At the PBE level, the (0001) surface of Sn (P63/mmc) (7.5 Å film, hydrogen-capped) shows an ionization energy of 4.82 eV.

At the revTPSS level, a 2D sheet of BiSc3Se2Te3S (remark: doubtful) shows an ionization energy of 5.91 eV.

At the PBEsol+D3 level, a sheet of Al2SeS (P-3m1) (3 layers) (remark: doubtful) shows an ionization energy of 5.65 eV.

At the LDA level, the (001) rock-salt PbS surface (film thickness 11.8 Å) shows an ionization energy of 4.67 eV. In the lab, PbS (Fm-3m) shows an ionisation energy of 5 eV (photoemission threshold).

At the PBE+rVV10L level, a sheet of WS3 (P4/ncc) (1 layer) shows an ionization energy of 5.82 eV.

At the rev-vdW-DF2 level, a 2D sheet of InS (P63/mmc) (2 ML) shows an ionization energy of 6.30 eV.

At the PBE0@PBE level, a film, in (11-20) orientation, of ordered Cs0.5K0.5Br (about 7 Å thick, with rubidium in place of the outermost cesium) shows an ionization energy of 6.92 eV.

According to PBEsol, the (001) surface of SnGeO4 (P-421m) (6.1 Å film) has an ionization energy of 7.89 eV.

According to PBEsol, a 2D sheet of Ga3Te2S has an ionization energy of 5.24 eV.

According to r²SCAN, the (11-20) ScInO3 surface (R-3) (film thickness 10.7 Å) has an ionization energy of 6.80 eV.

At the rev-vdW-DF2 level, a 2D sheet of HfZr2TiSe8 (P2/m) (1 ML) shows an ionization energy of 5.55 eV.

At the rev-vdW-DF2 level, the (010) surface of Ge3SSeTe (Cm) (4.0 Å film) shows an ionization energy of 5.19 eV.

At the HSE06@PBE level, the (001) surface of rock-salt CaO (Fm-3m) (11.9 Å film) shows an ionization energy of 5.32 eV.

At the PBE level, the (11-20) surface of MgZn4S5 (R3m) (3.9 Å film) shows an ionization energy of 6.17 eV.

At the r²SCAN level, the (10-10) wurtzite AlN surface (P63mc) (film thickness 13.6 Å) shows an ionization energy of 5.85 eV. Experimentally, AlN (P63mc) has an ionisation energy of 9.5 eV (air-exposed epitaxial film, unchanged after sputter and anneal, synchrotron ARUPS).

According to optB88-vdW, the (11-20) ordered Sn0.25Si0.25Ge0.5 surface (R3m) (6.2 Å thick hydrogen-passivated film) has an ionization energy of 4.59 eV.

According to LDA, the (110) surface of LaOF (F-43m) (6.1 Å film) has an ionization energy of 4.73 eV.

According to PBEsol, the (110) InAlGaAs3 surface (C2221) (film thickness 11.0 Å) has an ionization energy of 4.59 eV.

At the PBEsol level, the (11-20) CdHgSeTe surface (R3m) (film thickness 8.9 Å) shows an ionization energy of 5.28 eV.

At the PBE level, the (100) Mg3Zn2HgO6 surface (C2) (film thickness 4.9 Å) shows an ionization energy of 5.80 eV.

At the revTPSS level, the (001) Ag4WO4 surface (I4/mmm) (film thickness 4.8 Å) shows an ionization energy of 5.15 eV.

At the PBE+D3 level, a sheet of Sb4Se3Te3 (C2/m) (2 layers) shows an ionization energy of 4.63 eV.

According to PBEsol, a 2D sheet of Sc4Sb4Se8TeS3 (remark: doubtful) has an ionization energy of 4.98 eV.

At the PBE level, a 2D sheet of PbBrCl shows an ionization energy of 7.12 eV.